formula  space group  lab value  method  mean hole effective mass m_h* [m_e]
Cs₅AuI₄  C2/m  -  r2SCAN+rVV10, without spin-orbit coupling, averaged at 300 K, over all directions  4.42
gallium(III) arsenate  P2/c  -  r2SCAN+rVV10, averaged at 300 K  8.21
sphalerite-type cadmium(II) telluride  -  hole mass = 0.72 m_e  r2SCAN+rVV10, averaged at 300 K  0.57
ordered Ge₀.₇₅Si₀.₂₅O₂  Cmmm  -  r2SCAN, averaged at 300 K, over all directions  1.39
Y₂AuAlO₅  P-6m2  -  r2SCAN, averaged at 300 K, over all directions  1.19
K₂Bi(BO₃)(CO₃)  R-3m  -  r2SCAN+rVV10, without spin-orbit coupling, averaged at 300 K, over all directions  2.44
La2ThHfO7  Cmcm  -  r2SCAN+rVV10, without spin-orbit coupling, averaged at 300 K, over all directions  3.01
CuMgBeAlS₄  Pc  -  r2SCAN, averaged at 300 K, over all directions  3.33
Pb17BiTi6O36  Cm  -  r2SCAN+rVV10, without spin-orbit coupling, averaged at 300 K, over all directions  10.73
Ag2BeSiSe2S2  Pc  -  r2SCAN+rVV10, without spin-orbit coupling, averaged at 300 K, over all directions  0.79
MgBeTe₂  Pna2₁  -  r2SCAN+rVV10, without spin-orbit coupling, averaged at 300 K, over all directions  0.76
GaClF2  P4/ncc  -  r2SCAN, averaged at 300 K, over all directions  1.92
Ca₄Bi₂O₉  P-3c1  -  r2SCAN, averaged at 300 K, over all directions  3.89
Ca₃MgCdO₅  Cm  -  r2SCAN, without spin-orbit coupling, averaged at 300 K, over all directions  2.10
MgBe3Te4  Pmn21  -  r2SCAN+rVV10, without spin-orbit coupling, averaged at 300 K, over all directions  0.68
magnesium hexafluorostannate  R-3  -  r2SCAN+rVV10, averaged at 300 K  9.68
BaSrCoUO₆  P-1  -  r2SCAN+U, without spin-orbit coupling, averaged at 300 K, over all directions  1.88
CaSnF₆  P4₂/m  -  r2SCAN, averaged at 300 K, over all directions  4.55
ZnBeS2  P41212  -  r2SCAN, averaged at 300 K, over all directions  0.91
Ge₅O(AsO₄)₆  R-3  -  r2SCAN+rVV10, averaged at 300 K  4.73
Ga₃Al₂O₆(AsO₄)  R-3  -  r2SCAN+rVV10, averaged at 300 K  6.32
LiCuAl2S4  Pc  -  r2SCAN, averaged at 300 K, over all directions  5.68
RbKBi(BO3)(CO3)  R-3m  -  r2SCAN+rVV10, without spin-orbit coupling, averaged at 300 K, over all directions  2.31
Li₂CdCl₄  Fd-3m  -  r2SCAN+rVV10, averaged at 300 K  2.02
KY₂AgO₄  P-3m1  -  r2SCAN, without spin-orbit coupling, averaged at 300 K, over all directions  3.36
Ag₃InF₆  P-31c  -  r2SCAN+rVV10, averaged at 300 K  13.71
Rb2K2Bi2Si2O7(CO3)2  C2  -  r2SCAN, without spin-orbit coupling, averaged at 300 K, over all directions  3.28
carborundum  Pnma  SiC (4H, P63mc): hole mass = 1 m_e (300 K)  r2SCAN, averaged at 300 K, over all directions  1.22
Ag₂MgGeS₄  I-4  -  r2SCAN, averaged at 300 K, over all directions  2.03
lithium titanyl arsenate  P2₁/c  -  r2SCAN+rVV10, averaged at 300 K  3.21
BaSr₂As₂S₆  Cc  -  r2SCAN, without spin-orbit coupling, averaged at 300 K, over all directions  3.07
Dy₃CdO₂(BH₄)₂Br₃F₂  P3  -  r2SCAN+rVV10, averaged at 300 K  1.87